{"formula": "gas-phase reaction V(iBu)Cl3 → VCl3 + iBu", "xc": "PBE0-D3(BJ)", "r(V-C), leaving ligand, reactant geometry [Å]": 1.971, "summed Wiberg-Mayer bond order to the departing ligand": 0.89, "reciprocal of the compliance constant of the bond that breaks [N/m]": 218, "atoms-in-molecules (AIM) charge on the leaving ligand in the reactant [e]": -0.14, "electronic dissociation energy to unrelaxed fragments [kJ mol⁻¹]": 224}
{"formula": "gas-phase reaction V(NtBu)Et3 → V(NtBu)Et2 + Et", "xc": "PBE0-D3(BJ)", "r(V-C), leaving ligand, reactant geometry [Å]": 2.019, "summed Wiberg-Mayer bond order to the departing ligand": 0.84, "reciprocal of the compliance constant of the bond that breaks [N/m]": 196, "atoms-in-molecules (AIM) charge on the leaving ligand in the reactant [e]": -0.40, "electronic dissociation energy to unrelaxed fragments [kJ mol⁻¹]": 267}
{"formula": "the gas-phase reaction VPh4 → VPh3 + Ph", "xc": "PBE0-D3(BJ)", "r(V-C), leaving ligand, reactant geometry [Å]": 2.004, "summed Wiberg-Mayer bond order to the departing ligand": 0.85, "reciprocal of the compliance constant of the bond that breaks [N/m]": 219, "atoms-in-molecules (AIM) charge on the leaving ligand in the reactant [e]": -0.43, "electronic dissociation energy to unrelaxed fragments [kJ mol⁻¹]": 294}
{"formula": "gas-phase reaction V(CF3)4 → V(CF3)3 + CF3", "xc": "PBE0-D3(BJ)", "r(V-C), leaving ligand, reactant geometry [Å]": 2.020, "summed Wiberg-Mayer bond order to the departing ligand": 0.66, "reciprocal of the compliance constant of the bond that breaks [N/m]": 239, "atoms-in-molecules (AIM) charge on the leaving ligand in the reactant [e]": -0.44, "electronic dissociation energy to unrelaxed fragments [kJ mol⁻¹]": 248}
{"formula": "gas-phase reaction V(tBu)Cl3 → VCl3 + tBu", "xc": "PBE0-D3(BJ)", "r(V-C), leaving ligand, reactant geometry [Å]": 1.986, "summed Wiberg-Mayer bond order to the departing ligand": 0.81, "reciprocal of the compliance constant of the bond that breaks [N/m]": 198, "atoms-in-molecules (AIM) charge on the leaving ligand in the reactant [e]": -0.08, "electronic dissociation energy to unrelaxed fragments [kJ mol⁻¹]": 209}